We ran r2SCAN on Zn₃In₂O₄ in R3m and found that its net moment is 0.00 μB/atom.
We ran r2SCAN on Ti₁₃Ga₃B₂₀ in P6̄m2 and found that its volume is 9.9 Å³/atom.
We ran r2SCAN on Pt₂Au₂ZrO₅ in P3̄m1 and found that its density is 11.12 g/cm³, its energy above competing phases is 182 meV/atom, its cohesive energy is 5.05 eV/atom and its states at Fermi level is 0.13 per eV per atom.
We ran r2SCAN on spinel MgTi2S4 in Fd-3m and found that its volume is 19.8 Å³/atom.
We ran r²SCAN+rVV10 on sulfur monoxide in P1̄ and found that its net moment is 0.00 μB/atom.
We ran r2SCAN on La2SiO4 in P-1 and found that its volume is 16.4 Å³/atom.
When the (001) surface plane of Ta₃Te in C2/m is calculated with r2SCAN, the surface energy is 0.04 J/m2.
We ran r²SCAN+U on Ni₂PtO₄ in Cmmm and found that its volume is 10.9 Å³/atom.